DFT results

Calculations on a (11-20)-oriented surface of Y2CS (space group No. 194) (5.5 Å thick film) with HSE06 hybrid DFT yield a mean distance to the nearest neighbour of 2.435 Å, a distance between the film's outermost nuclei of 4.167 Å and a shortest distance between two atoms of 2.303 Å.
With r2SCAN meta-GGA, we obtain for C substituting for B in α-MoB2 (space group P6/mmm) (1 in 16) a density of states within about 0.4 eV of the Fermi level of 0.443 states/eV per atom.